formula  symmetry  case  method  remark  result  experiment
Ti2SiGe  C2/m, No. 12  (010)-plane biaxial strain: -3.6%, cell clamped out of plane  RPBE  -  N(E) within ~0.2 eV of EF 0.466 states/eV per atom  -
MgLiAg4La2  P4/mmm, No. 123  -  r2SCAN  -  N(E) within ~0.2 eV of EF 0.725 states/eV per atom  -
HfTi2CN2  P-3m1, No. 164  -  PW91  -  N(E) within ~0.2 eV of EF 0.338 states/eV per atom  -
MoCo2B4  Immm  -3% uniaxial strain along [001]  PBE  -  N(E) within ~0.2 eV of EF 0.269 states/eV per atom; E_strained − E_unstrained 13.04 meV/atom; σ (uniaxial, tension positive) -17.20 GPa  -
NiSbTe4  P2/m  -  PBEsol  -  N(E) within ~0.2 eV of EF 0.597 states/eV per atom  -
PtCuIrRu  P4mm, No. 99  -  rSCAN  -  N(E) within ~0.2 eV of EF 0.643 states/eV per atom; mean magnitude of the group velocity on the Fermi surface 4.935 10⁵ m/s  -
Co3Fe4Mn  Pm, No. 6  -1.5% axial strain in the [001] direction  LDA  -  N(E) within ~0.2 eV of EF 1.272 states/eV per atom; near-EF spin polarization -3.63 %; max. atomic spin moment ms 2.389 Bohr magnetons  -
Ru2TiTa  P4/mmm, No. 123  -  PBEsol  doubtful  N(E) within ~0.2 eV of EF 0.854 states/eV per atom  -
Ag5CuSn2  Pmm2  -  PBEsol  -  N(E) within ~0.2 eV of EF 0.282 states/eV per atom  -
ReSSe  -  atomically thin sheet  SCAN  -  N(E) within ~0.2 eV of EF 0.398 states/eV per atom  -
TaS2  -  sheet  PBE+SOC  -  N(E) within ~0.2 eV of EF 0.698 states/eV per atom  -
ReMoS3Se  -  atomically thin sheet, ε_biax = +0.5% in plane  PBE  -  N(E) within ~0.2 eV of EF 0.577 states/eV per atom; E_strained − E_unstrained 0.398 meV/atom; average in-plane stress (tensile positive) 0.432 N/m  -
TiNbC2  R-3m, No. 166  -  PBE  -  N(E) within ~0.2 eV of EF 0.323 states/eV per atom; mean magnitude of the group velocity on the Fermi surface 6.042 10⁵ m/s  -
ReWS4  P-6m2, No. 187  -  PBE  -  N(E) within ~0.2 eV of EF 0.505 states/eV per atom; near-EF spin polarization 24.56 %; max. atomic spin moment ms 0.476 Bohr magnetons  -
bcc In  -  -  AM05+SOC  -  N(E) within ~0.2 eV of EF 0.463 states/eV per atom; mean magnitude of the group velocity on the Fermi surface 15.04 10⁵ m/s  -
TaMoCo2  Cmmm  -  SCAN  -  N(E) within ~0.2 eV of EF 0.825 states/eV per atom; mean magnitude of the group velocity on the Fermi surface 4.404 10⁵ m/s  -
L12 PdCu3  Pm-3m  -  rSCAN  -  N(E) within ~0.2 eV of EF 0.353 states/eV per atom; mean magnitude of the group velocity on the Fermi surface 7.368 10⁵ m/s  -
CuAgNb2  P4mm, No. 99  -  AM05  -  N(E) within ~0.2 eV of EF 0.869 states/eV per atom; mean magnitude of the group velocity on the Fermi surface 3.517 10⁵ m/s  -
VGeSi  Fdd2, No. 43  +1.5% axial strain in the [100] direction  PBEsol  -  N(E) within ~0.2 eV of EF 0.665 states/eV per atom; E_strained − E_unstrained 2.747 meV/atom; σ (uniaxial, tension positive) 4.198 GPa  -
NiNd2O4  I4/mmm, No. 139  -1% isotropic strain within the (110) plane  LAK  doubtful: the cells may be in different spin or electronic states, so their differences needn't come from the stated change  N(E) within ~0.2 eV of EF 0.544 states/eV per atom; near-EF spin polarization 96.80 %  -
rutile WO2  P42/mnm  -  LDA  -  N(E) within ~0.2 eV of EF 0.249 states/eV per atom  -
T-CuLa2O4  I4/mmm, No. 139  +1.2% isotropic strain within the (110) plane  PBE  -  N(E) within ~0.2 eV of EF 0.173 states/eV per atom; E_strained − E_unstrained 2.750 meV/atom; average in-plane stress (tensile positive) 2.619 GPa  -
CsCl-type PdMn  -  -  PBEsol  not the ground state  N(E) within ~0.2 eV of EF 0.587 states/eV per atom; near-EF spin polarization -55.67 %; max. atomic spin moment ms 3.871 Bohr magnetons  PdMn (P4/mmm): ordered moment 4.4 μB (for Mn, neutron diffraction)
B2 RhAl  Pm-3m  -  LDA  -  N(E) within ~0.2 eV of EF 0.273 states/eV per atom; mean magnitude of the group velocity on the Fermi surface 5.623 10⁵ m/s  -
TiSSe  P3m1  -  LDA  -  N(E) within ~0.2 eV of EF 0.273 states/eV per atom; mean magnitude of the group velocity on the Fermi surface 3.702 10⁵ m/s  -
NiPdCoFe  Pmmm, No. 47  at the lattice parameters of FePtPdNi  MS2  -  N(E) within ~0.2 eV of EF 0.476 states/eV per atom; mean magnitude of the group velocity on the Fermi surface 4.795 10⁵ m/s; near-EF spin polarization -27.49 %; max. atomic spin moment ms 3.140 Bohr magnetons  -
YCoO3  P4mm  at 6 GPa  PBEsol  doubtful  N(E) within ~0.2 eV of EF 0.450 states/eV per atom  -
SiSb  P6/mmm, No. 191  -  WC  -  N(E) within ~0.2 eV of EF 0.506 states/eV per atom; mean magnitude of the group velocity on the Fermi surface 12.99 10⁵ m/s  -
OsCaO2Se  P4/mmm, No. 123  under 3 GPa pressure  LDA  -  N(E) within ~0.2 eV of EF 0.399 states/eV per atom  -
PbGa4Si  R3m, No. 160  under uniaxial strain of +2% in the [0001] direction, other dimensions fixed  PBEsol  -  N(E) within ~0.2 eV of EF 0.434 states/eV per atom; E_strained − E_unstrained 1.223 meV/atom; σ (uniaxial, tension positive) 1.201 GPa  -
Al2Pt  Fm-3m  on the lattice of Al2Cu  PBEsol  -  N(E) within ~0.2 eV of EF 0.372 states/eV per atom; mean magnitude of the group velocity on the Fermi surface 10.21 10⁵ m/s; modulus of rigidity (Hill average) 41.95 GPa; Young's modulus E in the Hill approximation 117.5 GPa; single-crystal elastic constant C11 247.9 GPa; single-crystal elastic constant C12 173.3 GPa  -
GaZn2Mg6N  P4/mmm, No. 123  -  WC  doubtful  N(E) within ~0.2 eV of EF 0.441 states/eV per atom  -